Relaxed structures from a DFT study of interstitial P in B4C (Cm)

They can include metastable forms and reference structures, such as a clean host or a free molecule. Learned potentials proposed many of the starting structures, and made any amorphous part.

A periodic cell (B96C24P, net moment 1 μB), relaxed in r2SCAN with forces of up to 0.48 eV/Å left:
121
Lattice="-4.8622 0 8.8409 -8.7521 -5.594 -0.0004 8.7521 -5.594 0.0004" pbc="T T T"
B 0.876 -9.759 0.539
B 0.883 -7.051 0.525
B 5.249 -6.959 0.503
B -3.501 -6.939 0.503
B -3.498 -4.217 0.503
B 0.894 -4.158 0.498
B 5.281 -4.226 0.477
B 0.874 -1.43 0.498
B -1.98 -9.28 1.315
B -1.988 -7.477 1.326
B -6.375 -6.487 1.323
B 2.394 -6.501 1.334
B -6.368 -4.692 1.322
B 2.4 -4.701 1.317
B -1.989 -3.69 1.316
B 3.825 -3.724 1.347
B -1.992 -1.898 1.316
B -0.576 -10.282 1.408
B -4.949 -7.477 1.386
B 3.808 -7.484 1.411
B -0.56 -6.487 1.417
B -0.555 -4.676 1.399
B -4.946 -3.705 1.415
B -0.58 -0.905 1.401
B 5.324 -6.973 2.248
B -3.415 -4.222 2.244
B 0.96 -4.165 2.244
B 5.349 -4.233 2.211
B 0.934 -1.413 2.236
B 0.925 -9.76 2.254
B 0.952 -7.008 2.261
B -3.434 -6.946 2.255
B -6.964 -5.562 2.736
B -4.37 -8.467 2.773
B -2.557 -8.383 2.761
B 1.837 -5.588 2.771
B -2.554 -2.797 2.762
B -8.748 -5.593 2.868
B 0.047 -5.577 2.877
B -4.343 -2.806 2.872
C 1.073 -8.384 3.084
C 5.456 -5.587 3.064
C -3.305 -5.544 3.079
C 1.038 -2.788 3.054
B 4.112 -5.616 3.532
B -0.301 -2.786 3.531
B -0.271 -8.395 3.552
B -4.599 -5.806 3.753
C -6.092 -5.52 4.015
C -1.609 -8.38 4.068
C 2.781 -5.607 4.069
C -1.621 -2.788 4.069
C -5.159 -8.598 4.164
B 1.953 -8.379 4.395
C -9.46 -5.589 4.369
B -2.371 -5.571 4.374
C -0.653 -5.567 4.369
B 6.317 -5.592 4.394
C -5.054 -2.795 4.366
B 1.9 -2.761 4.373
B -1.555 -9.747 4.931
B -1.468 -7.008 4.93
B 2.841 -6.964 4.921
B -5.922 -4.199 4.903
B 2.832 -4.23 4.894
B -1.526 -4.143 4.927
B -1.576 -1.434 4.924
P -4.626 -7.179 4.974
B -6.471 -6.649 5.016
B 0.041 -6.459 5.741
B -8.802 -4.682 5.746
B -0.006 -4.675 5.74
B -4.407 -3.713 5.744
B -4.408 -1.909 5.738
B -2.983 -10.313 5.84
B -4.369 -9.322 5.791
B 1.417 -7.472 5.829
B -8.858 -6.486 5.751
B -2.951 -4.681 5.847
B -7.369 -3.69 5.835
B 1.386 -3.712 5.817
B -3.001 -0.912 5.833
B -7.501 -7.524 5.858
B -2.778 -6.453 5.954
B -3.793 -7.782 6.383
B -1.473 -9.732 6.685
B -1.295 -7.001 6.697
B 2.919 -6.971 6.668
B -5.851 -6.942 6.676
B -5.855 -4.209 6.67
B 2.89 -4.221 6.677
B -1.437 -4.149 6.683
B -1.506 -1.404 6.679
B -9.364 -5.574 7.194
B -0.51 -5.557 7.19
B -4.969 -2.8 7.191
B -6.803 -8.405 7.304
B -11.159 -5.577 7.316
B -2.29 -5.555 7.35
B -6.774 -2.787 7.306
B -5.062 -8.419 7.363
C -1.375 -8.353 7.505
C -5.714 -5.589 7.5
C 3.05 -5.599 7.484
C -1.342 -2.776 7.488
B -2.871 -8.252 7.678
B -7.058 -5.567 7.998
B 1.722 -5.605 7.987
B -2.682 -2.783 7.976
C -8.404 -5.582 8.477
C 0.392 -5.59 8.494
C -4.021 -2.796 8.479
C -4.064 -8.435 8.595
B -4.853 -11.184 8.82
B -9.225 -8.379 8.8
C -7.503 -8.382 8.788
B -0.524 -8.394 8.817
C -11.88 -5.579 8.802
B -4.832 -5.6 8.822
C -3.089 -5.604 8.804
C -7.51 -2.787 8.79

A periodic cell (B96C24P, net moment 1 μB), relaxed in r2SCAN with forces of up to 0.41 eV/Å left:
121
Lattice="-4.8622 0 8.8409 -8.7521 -5.594 -0.0004 8.7521 -5.594 0.0004" pbc="T T T"
B -4.347 -8.363 0.013
B -4.362 -2.808 0.009
B 0.894 -9.76 0.496
B -3.471 -6.951 0.526
B 0.883 -7.031 0.483
B 5.247 -6.954 0.521
B -3.493 -4.239 0.526
B 5.26 -4.233 0.507
B 0.89 -4.119 0.456
B 0.933 -1.461 0.465
B -1.977 -9.304 1.315
B -1.978 -7.498 1.329
B -6.342 -6.499 1.325
B 2.39 -6.49 1.313
B -6.351 -4.704 1.325
B 2.393 -4.68 1.297
B -1.991 -3.695 1.33
B -1.986 -1.894 1.327
B -0.553 -10.286 1.4
B -4.926 -7.478 1.426
B 3.81 -7.486 1.424
B -0.56 -6.5 1.398
B -0.56 -4.669 1.385
B -4.938 -3.714 1.434
B 3.821 -3.701 1.41
B -0.543 -0.92 1.393
B 0.964 -9.768 2.238
B 0.955 -7.008 2.229
B 0.955 -4.156 2.217
B 0.965 -1.425 2.229
B -3.421 -6.972 2.263
B 5.326 -6.971 2.265
B -3.422 -4.242 2.277
B 5.336 -4.229 2.25
B 1.819 -5.58 2.74
B -2.536 -8.408 2.761
B -6.92 -5.595 2.762
B -2.549 -2.801 2.777
B -4.335 -8.404 2.876
B -8.714 -5.602 2.868
B 0.032 -5.576 2.851
B -4.346 -2.797 2.896
C 1.113 -8.376 3.048
C -3.311 -5.623 3.08
C 5.455 -5.599 3.092
C 1.09 -2.799 3.062
B -0.227 -8.465 3.491
B 4.102 -5.591 3.537
B -0.252 -2.784 3.536
B -4.561 -5.543 3.916
C -1.548 -8.471 4.017
C 2.752 -5.586 4.03
C -6.033 -5.57 4.056
C -1.585 -2.788 4.055
B -2.342 -5.733 4.309
C -5.077 -8.428 4.353
B 1.928 -8.362 4.396
C -9.436 -5.606 4.372
C -0.691 -5.588 4.365
C -5.096 -2.753 4.386
B 1.954 -2.807 4.382
B -2.419 -0.016 4.405
B -1.543 -9.779 4.923
B -1.401 -7.123 4.868
B -5.976 -6.952 4.907
B 2.792 -6.912 4.921
B 2.815 -4.255 4.909
B -6.033 -4.213 4.923
B -1.539 -1.439 4.931
B -1.518 -4.122 4.955
B -4.443 -9.389 5.748
B -4.414 -7.659 5.694
B -2.843 -6.928 5.71
B -8.788 -6.497 5.743
B -0.019 -6.498 5.748
P -3.846 -5.457 5.699
B -8.799 -4.698 5.747
B 0.007 -4.715 5.721
B -2.983 -10.296 5.84
B -7.379 -7.503 5.831
B 1.364 -7.45 5.835
B -7.415 -3.663 5.839
B 1.395 -3.723 5.82
B -4.503 -3.468 5.786
B -4.49 -1.762 5.78
B -2.992 -0.898 5.857
B -2.865 -4.016 6.138
B -1.475 -9.769 6.681
B -1.435 -7.064 6.662
B -5.863 -6.996 6.658
B 2.823 -6.916 6.69
B -5.907 -4.164 6.682
B 2.876 -4.235 6.674
B -1.285 -4.067 6.714
B -1.456 -1.43 6.691
B -4.984 -8.421 7.185
B -9.347 -5.595 7.2
B -0.595 -5.593 7.175
B -5.059 -2.716 7.25
B -6.779 -8.398 7.307
B -11.138 -5.598 7.317
B -2.414 -5.562 7.303
B -6.818 -2.766 7.327
C -1.314 -8.4 7.522
C -5.722 -5.588 7.472
C 3.002 -5.57 7.527
B -2.705 -2.982 7.542
C -1.232 -2.754 7.545
B -2.674 -8.403 7.962
B -7.066 -5.593 7.97
B 1.664 -5.589 8.006
C -3.97 -2.78 8.403
C -4.02 -8.397 8.46
C -8.397 -5.591 8.493
C 0.32 -5.601 8.489
C -7.486 -8.393 8.805
C -11.858 -5.6 8.793
B -4.856 -5.585 8.809
C -3.122 -5.587 8.784
C -7.514 -2.785 8.815
B -4.836 -0.009 8.816

A periodic cell (B96C24P, charge -3), relaxed in r2SCAN with forces of up to 0.31 eV/Å left:
121
Lattice="-4.8622 0 8.8409 -8.7521 -5.594 -0.0004 8.7521 -5.594 0.0004" pbc="T T T"
B 0.026 -11.155 0.022
C -7.005 -5.555 0
B 0.942 -7.031 0.443
B 0.899 -9.706 0.538
B -3.475 -6.93 0.499
B 5.276 -6.914 0.488
B -3.461 -4.172 0.49
B 5.269 -4.196 0.503
B 0.914 -4.113 0.51
B 0.89 -1.403 0.55
B -1.949 -7.478 1.328
B -0.477 -6.487 1.329
B 2.46 -6.46 1.272
B 2.435 -4.638 1.326
B -1.957 -3.639 1.32
B -1.966 -1.846 1.325
B -0.543 -10.252 1.445
B -1.971 -9.269 1.353
B -4.934 -7.443 1.414
B 3.849 -7.441 1.389
B -6.361 -6.463 1.371
B -6.358 -4.653 1.364
B -0.516 -4.671 1.389
B -4.93 -3.658 1.413
B 3.833 -3.657 1.41
B -0.546 -0.869 1.448
B 1.077 -7.038 2.15
B -3.415 -6.93 2.22
B 5.334 -6.919 2.241
B -3.419 -4.14 2.19
B -3.424 -9.77 2.26
B 0.935 -9.714 2.314
B -7.81 -7.005 2.316
B 0.998 -4.144 2.26
B 0.213 -5.624 2.733
B 1.921 -5.576 2.708
B -2.539 -8.366 2.806
B -6.872 -5.558 2.816
B -2.546 -2.721 2.765
B -4.353 -8.344 2.888
B -8.704 -5.558 2.922
C -3.28 -5.498 2.883
B -4.342 -2.756 2.868
C 0.979 -8.327 3.09
C 5.453 -5.55 3.093
C 1.002 -2.805 3.137
B 4.118 -5.565 3.577
B -0.353 -7.819 3.712
B -0.307 -2.985 3.809
B -4.366 -5.741 3.945
C -0.415 -6.293 3.972
C -5.896 -5.588 4.084
C 2.779 -5.571 4.07
P -1.983 -5.525 4.058
C -1.679 -2.631 4.075
C -1.698 -8.416 4.163
B -2.452 -11.138 4.441
C -5.121 -8.379 4.387
B 1.907 -8.357 4.383
C -9.454 -5.545 4.406
C -5.078 -2.762 4.374
B 1.913 -2.784 4.428
B -6.014 -6.919 4.944
B 2.816 -6.937 4.927
B -5.931 -4.21 4.915
B 2.802 -4.208 4.938
B -1.531 -3.982 4.928
B -1.577 -1.349 4.945
B -1.57 -9.742 4.951
B -1.988 -7.225 5.133
B -3.412 -6.167 5.152
B -0.011 -6.41 5.629
B -4.464 -9.291 5.79
B -4.497 -7.522 5.786
B -8.82 -6.457 5.765
B -8.81 -4.658 5.759
B -0.056 -4.542 5.772
B -7.38 -3.669 5.833
B -4.446 -3.616 5.786
B -4.435 -1.847 5.767
B -3.007 -10.246 5.888
B -7.401 -7.455 5.856
B 1.376 -7.44 5.852
B -3.077 -4.603 5.89
B 1.364 -3.665 5.886
B -3.011 -0.856 5.88
B -2.979 -6.893 6.522
B -1.473 -9.717 6.719
B -1.3 -7.053 6.687
B -10.25 -6.968 6.697
B -5.884 -6.952 6.696
B 2.886 -6.928 6.684
B -5.867 -4.173 6.671
B 2.858 -4.205 6.705
B -1.53 -4.129 6.665
B -0.556 -5.501 7.13
B -9.359 -5.556 7.211
B -5.004 -2.743 7.215
B -6.796 -8.376 7.336
B -5.05 -8.407 7.269
B -6.781 -2.753 7.308
B -11.154 -5.548 7.353
B -2.329 -5.537 7.383
C -5.698 -5.555 7.494
C 3.048 -5.574 7.532
C -1.361 -2.751 7.516
C -1.291 -8.369 7.55
B -2.786 -8.087 7.663
B -7.038 -5.551 7.975
B 1.697 -5.557 7.956
B -2.708 -2.779 7.96
C -4.014 -8.416 8.471
C -8.378 -5.556 8.483
C 0.364 -5.55 8.464
C -4.035 -2.747 8.494
B -9.232 -8.357 8.825
C -7.501 -8.371 8.809
B -0.473 -8.37 8.832
B -4.789 -5.566 8.791
C -3.035 -5.519 8.818
C -7.482 -2.742 8.794

A periodic cell (B96C24P, charge -3), relaxed in r2SCAN with forces of up to 0.22 eV/Å left:
121
Lattice="-4.8622 0 8.8409 -8.7521 -5.594 -0.0004 8.7521 -5.594 0.0004" pbc="T T T"
C -2.619 -8.403 0.012
B -8.715 -5.571 0.01
B -0.032 -5.601 0.029
C 1.731 -5.604 0.016
B -4.317 -2.815 0.013
C -2.575 -2.805 0.011
B 4.41 -2.838 0.048
B 0.944 -9.721 0.486
B -3.449 -4.28 0.516
B 0.92 -1.413 0.531
B -3.47 -6.974 0.553
B 0.887 -7.031 0.552
B 5.301 -6.975 0.559
B 5.288 -4.26 0.569
B 0.872 -4.162 0.57
B -6.318 -6.497 1.341
B -6.293 -4.68 1.287
B -0.493 -10.23 1.404
B -1.956 -9.287 1.381
B -4.913 -7.511 1.446
B -1.974 -7.502 1.377
B 3.836 -7.491 1.443
B 2.382 -6.509 1.389
B 2.378 -4.701 1.39
B -4.887 -3.713 1.413
B -1.96 -3.721 1.373
B -1.939 -1.909 1.4
B -0.5 -0.876 1.43
B -0.559 -6.515 1.466
B -0.557 -4.701 1.47
B 3.83 -3.739 1.475
B 1.097 -9.689 2.192
B -7.72 -7.003 2.248
B -3.42 -6.994 2.297
B 0.926 -7.048 2.34
B -3.41 -4.245 2.275
B 5.362 -4.246 2.316
B 0.918 -4.14 2.334
B -3.4 -1.399 2.304
B -2.536 -8.394 2.835
B -6.851 -5.554 2.751
B 1.826 -5.594 2.82
B -8.578 -5.468 2.786
B -2.535 -2.853 2.836
B -4.344 -8.412 2.922
B 0.032 -5.606 2.941
B -4.328 -2.807 2.902
C 1.036 -8.424 3.148
C -3.295 -5.617 3.125
C 5.504 -5.629 3.133
C 0.964 -2.746 3.123
B -4.629 -5.598 3.618
B -0.303 -8.957 3.724
B 4.183 -5.605 3.681
B -0.401 -2.311 3.712
C -1.636 -8.36 4.119
C -5.97 -5.564 4.117
C 2.806 -5.578 4.095
C -9.479 -6.513 4.248
C -1.703 -2.973 4.169
C -5.101 -8.388 4.402
B 1.969 -8.359 4.424
C -0.687 -5.628 4.432
B -9.115 -4.997 4.356
C -5.041 -2.782 4.404
B 1.886 -2.799 4.417
B -2.287 -0.094 4.414
B -2.434 -5.643 4.467
B -1.537 -7.053 4.946
B -1.692 -9.699 4.984
B -5.965 -6.963 4.962
B 2.848 -6.926 4.961
B -1.553 -4.256 4.966
B -5.864 -4.184 4.98
B 2.818 -4.225 4.953
B -1.862 -1.695 5.091
B -4.435 -9.292 5.778
B -4.443 -7.496 5.774
B -8.952 -6.831 5.763
B -0.041 -6.512 5.789
B -0.044 -4.731 5.796
B -4.353 -3.668 5.792
B -4.422 -1.863 5.786
B -3.026 -10.279 5.881
B -7.408 -7.568 5.911
B 1.425 -7.414 5.877
B -2.993 -6.536 5.888
B -2.973 -4.725 5.898
B 1.384 -3.748 5.875
B -3.082 -0.895 5.901
B -7.192 -3.51 5.961
P -8.318 -4.907 6.095
B -1.513 -9.777 6.729
B -1.47 -7.05 6.714
B -5.861 -6.944 6.716
B 2.929 -6.933 6.724
B -5.722 -4.183 6.735
B -1.471 -4.227 6.731
B 2.901 -4.212 6.708
B -1.573 -1.507 6.775
B -4.987 -8.376 7.224
B -0.6 -5.631 7.247
B -4.91 -2.757 7.239
B -6.764 -8.405 7.36
B -9.534 -5.67 7.381
B -11.216 -5.591 7.352
B -2.4 -5.631 7.369
B -6.671 -2.738 7.393
C -1.297 -8.408 7.549
C -5.726 -5.56 7.538
C 3.058 -5.568 7.538
B -7.222 -5.57 7.562
C -1.343 -2.895 7.601
B -2.668 -8.467 7.926
B 1.712 -5.595 8.009
B -2.672 -2.79 8.047
C -3.997 -8.362 8.475
C -8.414 -5.666 8.528
C 0.378 -5.616 8.527
C -4.009 -2.786 8.547
C -11.858 -5.573 8.81

A periodic cell (B96C24P, charge +1), relaxed in r2SCAN with forces of up to 0.25 eV/Å left:
121
Lattice="-4.8622 0 8.8409 -8.7521 -5.594 -0.0004 8.7521 -5.594 0.0004" pbc="T T T"
C -2.618 -8.408 0.001
B 0.027 -5.599 0.048
C 1.749 -5.6 0.021
B -4.317 -2.8 0.035
C -2.59 -2.795 0.015
B 4.411 -2.836 0.035
B 0.958 -9.73 0.454
B -3.456 -4.239 0.547
B 0.92 -1.43 0.516
B -3.475 -6.988 0.558
B 0.882 -7.034 0.572
B 5.295 -6.958 0.566
B 5.284 -4.263 0.558
B 0.878 -4.157 0.584
B -0.493 -10.22 1.338
B -6.318 -6.505 1.333
B -6.282 -4.69 1.283
B -1.955 -9.283 1.355
B -4.915 -7.506 1.446
B -1.97 -7.495 1.377
B 2.387 -6.506 1.392
B 2.382 -4.695 1.396
B -4.89 -3.711 1.435
B -1.955 -3.715 1.38
B -1.944 -1.902 1.393
B -0.508 -0.881 1.402
B 3.834 -7.487 1.461
B -0.553 -6.507 1.478
B -0.551 -4.696 1.48
B 3.831 -3.735 1.469
B 1.103 -9.691 2.159
B -7.727 -7.015 2.235
B -3.418 -6.985 2.3
B 0.935 -7.037 2.337
B -3.405 -4.245 2.292
B 5.363 -4.24 2.305
B 0.921 -4.141 2.347
B -3.399 -1.399 2.311
B -6.858 -5.562 2.743
B -8.578 -5.463 2.684
B -2.537 -8.397 2.821
B 1.822 -5.595 2.826
B -2.532 -2.843 2.837
B -4.338 -8.407 2.922
B -4.326 -2.817 2.917
B 0.035 -5.604 2.95
C 1.059 -8.426 3.115
C -3.291 -5.617 3.126
C 5.5 -5.622 3.145
C 0.976 -2.744 3.128
B -0.287 -8.937 3.564
B -4.632 -5.608 3.606
B 4.141 -5.6 3.59
B -0.386 -2.307 3.689
C -1.618 -8.373 4.119
C -5.981 -5.584 4.1
C 2.8 -5.595 4.097
B -9.346 -5.001 4.146
C -1.697 -2.966 4.174
C -9.43 -6.503 4.293
C -5.085 -8.396 4.399
C -0.682 -5.632 4.431
B -6.787 -2.792 4.413
C -5.046 -2.805 4.409
B 1.901 -2.793 4.418
B -2.321 -0.075 4.418
B -2.432 -5.649 4.461
B -1.512 -7.043 4.948
B 2.812 -4.232 4.946
B -1.784 -9.611 5.022
B -5.943 -6.963 4.958
B 2.847 -6.952 4.955
B -1.549 -4.266 4.964
B -5.879 -4.229 4.964
B -1.791 -1.723 5.08
B -4.447 -9.301 5.769
B -4.419 -7.508 5.771
B -0.027 -6.513 5.795
B -0.036 -4.726 5.796
B -4.378 -3.718 5.795
B -4.42 -1.918 5.788
B -3.038 -10.328 5.931
B -7.35 -7.533 5.915
B 1.415 -7.449 5.875
B -8.821 -6.678 5.852
B -2.98 -6.548 5.881
B -2.978 -4.739 5.891
P -8.726 -4.605 5.872
B 1.376 -3.729 5.871
B -7.205 -3.588 5.942
B -3.036 -0.93 5.959
B -5.844 -6.975 6.715
B -1.461 -7.037 6.717
B -5.789 -4.226 6.739
B -1.469 -4.225 6.723
B 2.897 -4.226 6.701
B -5.826 -1.369 6.713
B -1.581 -9.741 6.808
B -1.556 -1.493 6.805
B -4.972 -8.395 7.218
B -0.588 -5.623 7.248
B -4.937 -2.797 7.244
B -9.385 -5.687 7.304
B -6.754 -8.416 7.357
B -11.175 -5.631 7.379
B -2.391 -5.626 7.369
B -6.705 -2.766 7.392
C 3.053 -5.593 7.511
C -1.329 -8.385 7.588
C -5.705 -5.601 7.554
C -1.349 -2.872 7.583
B -2.672 -8.295 8.049
B 1.712 -5.598 8.006
B -7.025 -5.643 8.085
B -2.679 -2.87 8.081
C -4.019 -8.356 8.485
C -8.39 -5.62 8.53
C 0.379 -5.613 8.53
C -4.024 -2.803 8.537
B -13.572 -5.583 8.811
C -11.846 -5.592 8.81

A periodic cell (B252C63P, charge +1), relaxed in r2SCAN with forces of up to 0.11 eV/Å left:
316
Lattice="1.4589 0 13.2618 -10.6971 -8.391 -4.4211 10.6971 -8.391 4.4211" pbc="T T T"
B -8.311 -9.302 -3.081
B -8.309 -7.501 -3.086
B -5.371 -9.77 -2.153
B -5.366 -7.028 -2.167
B -4.508 -11.194 -1.627
B -8.869 -8.397 -1.636
B -6.274 -5.603 -1.561
B -4.489 -5.605 -1.647
B -6.305 -11.187 -1.511
C -5.24 -8.395 -1.331
B -6.582 -8.409 -0.852
B -2.203 -5.603 -0.854
B -2.245 -11.128 -0.771
C -7.921 -8.397 -0.354
C -3.544 -5.598 -0.354
C -3.589 -11.195 -0.319
C -2.677 -13.985 0.019
B -0.001 -11.18 0.006
B -4.372 -8.392 -0.009
C -2.641 -8.395 -0.029
B 0.007 -5.603 0.006
C -2.625 -2.806 -0.023
B -0.002 -0.03 0.015
B 0.874 -15.377 0.527
B 0.872 -12.62 0.516
B -3.519 -9.825 0.536
B -7.892 -9.741 0.542
B 0.871 -9.742 0.519
B -7.842 -7.017 0.469
B -3.492 -6.956 0.514
B 0.878 -7.033 0.53
B -3.477 -4.236 0.513
B 0.879 -4.169 0.53
B 0.875 -1.458 0.531
B -3.527 -12.548 0.55
B 2.388 -12.088 1.328
B 2.379 -10.284 1.329
B -2 -9.294 1.345
B -1.99 -7.494 1.342
B -6.333 -6.488 1.29
B 2.384 -4.701 1.35
B -1.979 -3.703 1.345
B -1.985 -1.902 1.346
B -0.575 -15.886 1.437
B -2.004 -14.892 1.36
B -2.005 -13.082 1.359
B -0.573 -12.095 1.43
B -6.394 -10.26 1.369
B -0.572 -10.276 1.435
B -4.959 -9.29 1.436
B -4.932 -7.478 1.414
B -0.566 -6.509 1.437
B 2.383 -6.5 1.351
B -0.563 -4.692 1.436
B -0.565 -0.922 1.448
B -7.748 -7 2.201
B 0.947 -15.369 2.262
B -3.438 -12.561 2.292
B 0.946 -12.607 2.255
B 5.34 -12.569 2.254
B -3.441 -9.81 2.279
B 0.946 -9.761 2.267
B 5.321 -9.823 2.275
B -7.857 -9.717 2.311
B -3.428 -6.968 2.265
B 0.948 -7.021 2.279
B 5.302 -6.976 2.289
B -3.419 -4.223 2.266
B 0.951 -4.176 2.279
B 5.305 -4.227 2.281
B 0.954 -1.431 2.28
B -2.554 -13.986 2.806
B 1.824 -11.18 2.767
B -2.561 -8.39 2.791
B 6.18 -8.402 2.806
B 1.823 -5.598 2.798
B -2.546 -2.802 2.791
B 0.029 -11.185 2.899
B -4.364 -8.381 2.897
B 4.387 -8.401 2.912
B 0.027 -5.599 2.906
C 1.081 -13.985 3.056
C -3.31 -11.184 3.107
C 5.485 -11.203 3.088
C 1.075 -8.396 3.102
C -7.805 -8.324 3.1
C -3.304 -5.596 3.094
C 5.44 -5.599 3.112
C 1.081 -2.802 3.104
B 4.137 -11.153 3.533
B -0.253 -13.991 3.566
B -4.656 -11.182 3.58
B -0.268 -8.387 3.58
B 8.455 -8.449 3.638
B -4.647 -5.596 3.572
B 4.098 -5.592 3.594
B -0.26 -2.803 3.585
B -9.166 -7.893 3.666
C 2.796 -11.144 4.021
C -1.588 -13.989 4.085
C -5.994 -11.184 4.085
C -1.611 -8.392 4.077
C 7.112 -8.386 4.103
C -5.997 -5.573 4.068
C 2.762 -5.591 4.095
C -1.601 -2.798 4.083
B 1.981 -13.969 4.343
C 3.721 -13.976 4.322
B -2.431 -11.19 4.42
C -0.699 -11.18 4.389
B 6.348 -11.19 4.41
B -6.876 -8.375 4.395
C -5.109 -8.38 4.38
B 1.944 -8.392 4.426
C 3.674 -8.392 4.405
B -2.429 -5.597 4.413
C -0.696 -5.599 4.392
B 6.293 -5.595 4.447
B 1.943 -2.793 4.432
C 3.673 -2.787 4.409
B 2.902 -12.524 4.824
B -1.544 -12.626 4.943
B -5.955 -9.814 4.927
B 2.817 -9.826 4.947
B -1.561 -9.749 4.941
B -5.967 -6.952 4.934
B -1.56 -7.034 4.939
B -1.55 -4.163 4.94
B 7.197 -9.756 4.954
B 2.815 -6.955 4.953
B 7.169 -7.034 4.972
B 2.815 -4.226 4.956
B 4.404 -13.074 5.663
B 1.441 -13.005 5.711
B -0.025 -12.063 5.735
B -4.438 -9.289 5.75
B -0.021 -15.875 5.781
B 1.421 -14.856 5.781
B 5.791 -12.096 5.822
B -3.006 -10.28 5.848
B -0.048 -10.273 5.762
B 5.755 -10.286 5.85
B -7.393 -9.32 5.847
B 4.318 -9.305 5.776
B -4.441 -7.486 5.752
B 4.32 -7.499 5.773
B -3.007 -6.504 5.844
B -0.049 -6.501 5.759
B -2.989 -4.689 5.845
B -0.044 -4.701 5.761
B 4.318 -3.678 5.779
B -0.04 -0.903 5.77
B -2.991 -12.106 5.854
B 1.375 -9.301 5.857
B -7.378 -7.524 5.895
B 1.372 -7.486 5.856
B 5.735 -6.504 5.879
B 5.734 -4.681 5.88
B 1.372 -3.704 5.859
B 1.367 -1.888 5.865
B 3.036 -12.48 6.536
B -1.46 -12.616 6.692
B -5.863 -9.819 6.683
B -1.488 -9.764 6.69
B 2.864 -9.832 6.718
B 7.274 -9.77 6.696
B -5.869 -6.971 6.694
B -1.487 -7.022 6.686
B 2.888 -6.971 6.699
B 7.261 -7.017 6.713
B -1.479 -4.181 6.687
B 2.886 -4.208 6.703
B 3.82 -13.942 7.126
B 2.099 -13.831 7.062
B -0.605 -11.181 7.206
B -4.986 -8.396 7.203
B 3.759 -8.4 7.213
B -0.607 -5.604 7.205
B 3.746 -2.773 7.222
B -2.403 -11.196 7.318
B 6.356 -11.193 7.311
B -6.776 -8.412 7.333
B 1.967 -8.401 7.328
B 10.73 -8.397 7.332
B -2.402 -5.601 7.314
B 6.342 -5.593 7.343
B 1.956 -2.787 7.336
C -1.332 -13.997 7.541
C -5.731 -11.188 7.516
C 2.977 -11.217 7.502
C -1.35 -8.392 7.516
C 7.407 -8.398 7.526
C -5.731 -5.584 7.517
C 3.027 -5.591 7.523
C -1.343 -2.815 7.514
B 1.626 -11.705 7.959
B -2.693 -8.396 7.984
B 6.061 -8.379 7.988
B 1.681 -5.599 7.988
B 1.327 -13.399 8.536
C 0.308 -11.142 8.518
C -4.033 -8.403 8.488
C 4.723 -8.38 8.495
C 0.343 -5.614 8.493
C 1.221 -14.898 8.711
B -0.41 -14.05 8.823
B -4.864 -11.194 8.838
C -3.127 -11.198 8.813
B 3.891 -11.165 8.801
C 5.634 -11.181 8.802
C -7.506 -8.413 8.815
B -0.483 -8.385 8.837
C 1.255 -8.391 8.815
B 8.279 -8.391 8.845
C 10.013 -8.392 8.826
B -4.844 -5.598 8.831
C -3.118 -5.604 8.802
B 3.892 -5.593 8.844
C 5.625 -5.591 8.826
C 1.244 -2.834 8.827
B -0.497 -2.86 8.853
B 0.417 -9.802 9.337
B 4.786 -9.734 9.348
B -3.979 -7.042 9.349
B -4.001 -12.634 9.366
B 4.8 -12.605 9.351
B 0.143 -12.396 9.416
B -3.985 -9.76 9.359
B 9.148 -9.829 9.367
B 0.393 -6.96 9.361
B 4.769 -7.027 9.367
B 9.158 -6.957 9.376
B 0.39 -4.27 9.37
B -3.973 -4.162 9.352
B 4.762 -4.154 9.37
B 0.377 -1.47 9.363
B 0.098 -15.708 9.491
B -2.511 -12.096 10.183
B 6.303 -12.077 10.178
B -2.472 -10.294 10.183
B 6.293 -10.276 10.174
B 1.904 -9.281 10.184
B 1.901 -7.488 10.184
B -2.473 -6.509 10.171
B 6.279 -6.493 10.187
B -2.471 -4.716 10.172
B 6.277 -4.694 10.188
B 1.898 -3.724 10.191
B 1.89 -1.93 10.191
B 1.837 -15.063 10.262
B -1.12 -13.122 10.339
P 1.951 -12.984 10.276
B 3.477 -11.961 10.329
B -5.43 -10.285 10.271
B 3.351 -10.222 10.266
B -1.045 -9.302 10.265
B 7.707 -9.296 10.271
B -1.051 -7.486 10.269
B 7.704 -7.48 10.277
B -5.423 -6.51 10.252
B 3.326 -6.505 10.277
B 3.323 -4.694 10.28
B -1.054 -3.752 10.283
B -1.063 -1.944 10.291
B -1.137 -14.907 10.381
B 4.895 -12.596 11.128
B 0.462 -9.801 11.103
B 9.216 -9.826 11.113
B 4.872 -9.737 11.111
B 0.463 -6.973 11.112
B 4.844 -7.012 11.116
B 9.223 -6.983 11.126
B 0.464 -4.253 11.12
B 4.84 -4.174 11.116
B 0.451 -1.43 11.119
B 0.34 -15.471 11.222
B 0.323 -12.524 11.209
B 5.755 -11.166 11.633
B 1.338 -8.388 11.63
B 5.717 -5.594 11.633
B 1.336 -2.83 11.638
B 1.272 -14.072 11.714
B -0.46 -8.393 11.739
B 8.29 -8.398 11.745
B 10.087 -8.423 11.653
B -0.531 -14.009 11.819
B 3.974 -11.137 11.777
B 3.921 -5.597 11.751
B -0.458 -2.834 11.752
C 4.977 -8.381 11.944
C 0.546 -11.153 11.977
C 0.602 -5.615 11.95
B 8.021 -11.191 12.42
B 3.63 -8.371 12.417
B 8.008 -5.606 12.414
B 3.622 -2.811 12.412
B 3.647 -14.022 12.469
C 2.282 -14.005 12.925
C 6.683 -11.182 12.926
C 2.289 -8.389 12.918
C 6.669 -5.601 12.924
C 2.287 -2.813 12.927
C 10.92 -8.558 12.998
C 3.198 -11.176 13.23
C 7.57 -8.396 13.245
C 3.198 -5.6 13.243
B 5.84 -8.392 13.267
B 6.714 -9.827 13.791
B 6.701 -6.958 13.794
B 8.221 -9.311 14.62
B 8.178 -7.51 14.627
B 5.278 -13.077 14.675
B 5.263 -9.306 14.692
B 5.257 -7.491 14.701
B 5.258 -3.709 14.696
C 11.25 -8.465 16.408
